* single Pt atom adsorbed on Ru(10-10): DFT-PBEsol shortest distance to an Ru atom at the most stable adsorption site 2.59 Å, elevation above the unadsorbed surface's outermost atom at the energetically lowest site 1.53 Å, net Bader charge at the lowest-energy adsorption site -0.38 e, size of the adatom's Hirshfeld spin moment at its lowest-energy binding site 0.00 μB